Simulation summary

r²SCAN run on body-centered cubic Ba finished: bulk modulus K = 8 GPa; vs measured: bulk modulus = 10.3 GPa (bcc)
r²SCAN run on BaMgO2 in R-3m finished: bulk modulus K = 99 GPa
r2SCAN+rVV10 run on y-Y2Si2O7 finished: bulk modulus K = 118 GPa; vs measured: Y2Si2O7 (γ, P21/c): bulk modulus = 112 GPa (ceramic)
r²SCAN run on Li3PdCu3 in P63/m finished: bulk modulus K = 71 GPa
r²SCAN run on Mg14AgAl in P4/mmm finished: bulk modulus K = 44 GPa
r²SCAN run on Na3Zn2SbO6 in C2/m finished: bulk modulus K = 113 GPa
r²SCAN run on TmYO2(O2) in Cm finished: bulk modulus K = 164 GPa
PBEsol run on Y2Co2Al in Immm finished: bulk modulus K = 103 GPa
r²SCAN run on K2ZrTe3 in P2_1/c finished: bulk modulus K = 17 GPa
r²SCAN run on Sc9Al3O2 in P-3m1 finished: bulk modulus K = 91 GPa
r²SCAN run on Zr2AuBe2 in P4/mbm finished: bulk modulus K = 138 GPa
r2SCAN+rVV10 run on Bi8RuSb3S16Br4 in C2/m finished: bulk modulus K = 47 GPa
r2SCAN+rVV10 run on ordered Sn0.25Ge0.75 in P-4m2 finished: bulk modulus K = 63 GPa
r2SCAN+rVV10 run on Gd2SBr2 in R-3m finished: bulk modulus K = 33 GPa
r²SCAN run on CrB-type YCo in Cmcm finished: bulk modulus K = 70 GPa
PBEsol run on ScZr2In in P4/mmm finished: bulk modulus K = 92 GPa
r²SCAN run on Zr3Nb6C8 in P-31m finished: bulk modulus K = 241 GPa
r²SCAN run on MnPt5Si in P4/mmm finished: bulk modulus K = 223 GPa
r²SCAN run on La3Ag5Zn6 in Immm finished: bulk modulus K = 75 GPa
r²SCAN run on Cu4SnP10 in R3m finished: bulk modulus K = 66 GPa
r²SCAN run on Er3NiAl3Ge2 in P-62m finished: bulk modulus K = 98 GPa
r²SCAN run on Pd4Au3Ga in I4/mmm finished: bulk modulus K = 167 GPa
r²SCAN run on Zr2Ni4Zn3 in C2/m finished: bulk modulus K = 152 GPa
r2SCAN+rVV10 run on PtC6N4H12Cl2 in P-1 finished: bulk modulus K = 13 GPa